Q: What does r²SCAN give for Y6PN2S2 (C2/m)?
A: The interband ε2 (3 eV) is 5.4 and the interband ε2 (5 eV) is 6.1.